hybrid DFT (HSE06) predicts that monoclinic magnesium zinc selenide (Mg₄ZnSe₅) (P2₁) has a calculated band gap of 3.41 eV.
hybrid DFT (HSE06) predicts that orthorhombic lutetium aluminum carbide (LuAl₃C₃) (Pbca) has a calculated band gap of 0.73 eV.